Q: What does r²SCAN give for rhombohedral NiRuSi4 (R-3m, no. 166)?
A: The atomic volume is 13.9 Å3/atom.

Task: estimate the PBEsol result for a freestanding sheet of Se4SnTi (keeping the SnGeSe4 lattice).
Answer: work function 5.71 eV

Task: estimate the MACE-MPA-0 (machine-learned potential) result for trigonal CdCu2O4Sn (P-3m1, no. 164).
Answer: formation energy -0.96 eV/atom

Task: estimate the r²SCAN result for K2Ti2MnO7 (P21212).
Answer: net spin moment 0.25 Bohr magnetons per atom

Task: estimate the SevenNet-l3i5 (machine-learned potential) result for rhombohedral ordered Ga0.5InAl0.5O3 (R3, no. 146).
Answer: atomic volume 11.2 Å3/atom

Task: estimate the r²SCAN+rVV10 result for Zn2Sn2C3 (R3m).
Answer: DOS within ~0.2 eV of EF 0.124 states/eV per atom

Task: estimate the SevenNet-l3i5 (machine-learned potential) result for tetragonal AgCuNi4Sn2 (P4/mmm, no. 123) (-3% (100) biaxial strain).
Answer: atomic volume 13.8 Å3/atom

Task: estimate the vdW-DF result for NiSBr (Pmmn).
Answer: incompressibility 27 GPa

Task: estimate the r²SCAN result for fcc Co (NSP calculation) (remark: doubtful: it includes the strain energy of another functional's geometry).
Answer: energy relative to the ferromagnetically initialized state 479.4 meV per Co atom

Q: What does PBEsol give for 39R-CSi (+4.5% (0001) biaxial strain)?
A: The directional harmonic mean hole mass ⟨1/mh*⟩⁻¹ is 0.513 m0, the total energy per atom referenced to zero strain is 70.12 meV per atom and the half-trace of the in-plane stress tensor (compression negative) is 22.11 GPa.
Experiment gives unstrained CSi (4H, P63mc) a hole mass of 1 m_e (density-of-states).

Q: What does LDA give for SnGe3Si2N8 (Pm) (+1.5% biaxial strain in the (001) plane)?
A: The directional harmonic mean hole mass ⟨1/mh*⟩⁻¹ is 1.613 m0, the total energy per atom referenced to zero strain is 4.626 meV per atom and the half-trace of the in-plane stress tensor (compression negative) is 4.071 GPa.

Task: estimate the r²SCAN result for Pd2GeSi (Pmn21) (+1.5% biaxial strain in the (001) plane).
Answer: DOS within ~0.2 eV of EF 0.228 states/eV per atom, total energy per atom referenced to zero strain 4.116 meV per atom and half-trace of the in-plane stress tensor (compression negative) 2.926 GPa

Task: estimate the MACE-MPA-0 (machine-learned potential) result for orthorhombic GeNi3Si2 (Pmm2, no. 25).
Answer: formation energy -0.35 eV/atom

Task: estimate the PET-OMat-S (machine-learned potential) result for monoclinic ordered PtGe0.5Si0.5 (Pm, no. 6).
Answer: atomic volume 15.8 Å3/atom

Task: estimate the PBEsol result for trigonal C3GeMo3Sn (P3m1, no. 156).
Answer: DOS within ~0.2 eV of EF 0.530 states/eV per atom

Task: estimate the r²SCAN result for tetragonal O6SnSr2Zr (P4/mmm, no. 123) (remark: doubtful: it includes the strain energy of another functional's geometry).
Answer: formation energy -3.01 eV/atom